Calculated properties

## reaction RuBr3(g) + e⁻ → RuBr2⁻(g) + Br(g)
B2GP-PLYP-D3(BJ)//ωB97X-D3(BJ) results
remark: not checked against measurements
thermochemical threshold energy at 0 K: -0.70 eV

## monoclinic HfO2 (P2_1/c, no. 14), interstitial hydrogen atom next to substitutional strontium on the hafnium site, charge -1, C1 symmetry
RPBE at r²SCAN's lattice results
bond length H-O (at the defect): 0.976 Å
distance H···O (to the nearest acceptor that the defect's H faces): 1.942 Å

## bare (110)-oriented molybdenum surface, Si atom (in SiH3; bonded to 3 H, and to 3 Mo of the surface) of the adsorbed product of the step SiH3(NiPr2) → SiH3* + NiPr2*, coverage 0.89 per nm²
RPBE ΔSCF on r²SCAN+rVV10 geometries results
remark: not checked against measurements; the product may have lower forms
core-level Si 2p3/2 binding-energy shift (relative to Si bonded to 3 H and N in gaseous SiH3(NiPr2), after adding the adsorbate-free surface's work function): -2.15 eV

## subsurface H_i beneath Al/Ir-terminated IrAl(110), 2.0 H atoms/nm², most stable site up to 2.15 Å deep
rev-vdW-DF2 results
largest displacement of a host atom: 0.28 Å
strain energy of the host lattice: 0.32 eV

## elementary step SiH2CH3* + * → SiHCH3* + H* on tetragonal MoSi2(112) with Si termination
harmonic transition-state theory on r²SCAN+rVV10//rev-vdW-DF2 results
remark: the same calculation in rev-vdW-DF2 missed its lab check on barriers; the saddle has no imaginary mode on a rigid slab
log10 of the forward rate constant in s⁻¹ (200 °C): 9.1
log10 of the forward rate constant in s⁻¹ (300 °C): 9.5
log10 of the forward rate constant in s⁻¹ (400 °C): 9.7
log10 of the backward rate constant in s⁻¹ (300 °C, per site at unit coverages): 6.4

## F substituting for O in amorphous ZrO2 sandwiched between Pt(111) electrodes, 2.4 Å from the electrode's outer plane at interface 1, at a site bonded to 1 Pt + 3 Zr, 9.9×10¹³ per cm²
r2SCAN results
remark: one site in one model
number of Bader electrons that the electrode gains from the defect: 0.37
length of the F atom's shortest bond, to Zr: 2.15 Å
Bader charge of the F atom: -0.80 e

## a Si dangling bond (backed by two O and one Si) with added OH near the interface of SiO2 on Si(110), 1.4 Å into the amorphous SiO2 from interface 1
r2SCAN results
remark: one site in one model; this method missed its lab check
O-H bond length (charge state 0): 0.967 Å
harmonic O-H stretch wavenumber (charge state 0): 3717 cm-1
anharmonic O-H stretch wavenumber (charge state 0): 3530 cm-1
harmonic O-D stretch wavenumber (charge state 0): 2706 cm-1
anharmonic O-D stretch wavenumber (charge state 0): 2606 cm-1

## gas-phase dissociation Zr(NEtMe)4 → Zr(NEtMe)3 + NEtMe
PBE0-D3(BJ)//ωB97X-D3(BJ) results
remark: not checked against measurements
bond dissociation energy at 0 K: 3.67 eV

## rutile TiO2 (P4_2/mnm, no. 136), substitutional gold on the titanium site
G0W0@r²SCAN + r²SCAN relaxation energies results
remark: spin-orbit coupling matters here, and is left out; less sure for a partly filled d or f shell; the host's gap is unsure; not converged with the cell's size; not checked against measurements
transition level above valence band (+1/-1): 1.39 eV

## Y4PtGa12 (Im-3m, no. 229), r2SCAN structure
HSE06 + Boltzmann transport with a constant mean free path results
remark: not checked against measurements
transverse orbital magnetoresistance Δρ/ρ (averaged over three axes, with field times mean free path at 100 T nm): 8.8 %
transverse orbital magnetoresistance Δρ/ρ (averaged over three axes, with field times mean free path at 1000 T nm): 220 %
longitudinal orbital magnetoresistance Δρ/ρ (averaged over three axes, with field times mean free path at 100 T nm): 5.4 %
longitudinal orbital magnetoresistance Δρ/ρ (averaged over three axes, with field times mean free path at 1000 T nm): 34 %

## N-terminated rock-salt TaN(111) / CsCl-type RuAl(110) junction, listed from the bottom up, matched at 12:8 surface cells, strained by up to 2.2%, each crystal's close-packed rows turned from the last one's by 8°
r2SCAN results
remark: an idealized interface
net Bader charge per area of the lower TaN: -5.0 e/nm²
net Bader charge per area of the upper RuAl: 5.0 e/nm²

## amorphous In-Ga-Zn-O (In:Ga:Zn = 2:1:3), Zn atom (with a share of the trapped electrons; neighbours O at 1.94 and 2.10 Å; nearest metal Zn at 2.59 Å; 2.65 Å from the defect) at interstitial H (charge -1; as a hydroxyl; nearest metals Zn at 2.5 Å, Zn at 2.6 Å, In at 2.7 Å, In at 2.9 Å and Zn at 2.9 Å)
LAK ΔSCF on r²SCAN geometries results
remark: not checked against measurements; a learned potential made the glass; it may ionize in a larger cell; metals trap two of the electrons, and in HSE06 such forms are almost never as stable as charge +1; without the cell's charged background, about 0.2 eV higher per unit of positive charge
core-level Zn 2p binding-energy shift (relative to its element's mean in the defect-free film): -0.21 eV